Within SevenNet-0 (machine-learned potential), BaPdO₃ (P6₃22) is found to have a lowest optical phonon frequency at Γ (imaginary shown as negative) of -36.15 cm⁻¹.

Within HSE06+D3(BJ), MoSSe (Cm) (+2.25% biaxial strain in the (100) plane, other dimensions held) is found to have a lowest optical phonon frequency at Γ (imaginary shown as negative) of 123.7 cm⁻¹.

Within DFT (PBEsol), Sr₂AgCuO₄ (C2/m) is found to have a lowest optical phonon frequency at Γ (imaginary shown as negative) of -25.30 cm⁻¹.

La₂MgZnN (P4/mmm) was studied in DFT-LDA, where its lowest optical phonon frequency at Γ (imaginary shown as negative) equals 43.10 cm⁻¹.